First-principles data

Compound  Symmetry  System  Functional  Mass density [g cm⁻³]  Crystal binding energy relative to isolated atoms [eV atom⁻¹]  DOS at the Fermi level [per eV per atom]
Y2Re3Rh3B4  P6/mmm  spin polarization neglected  r2SCAN meta-GGA  11.23  6.45  0.447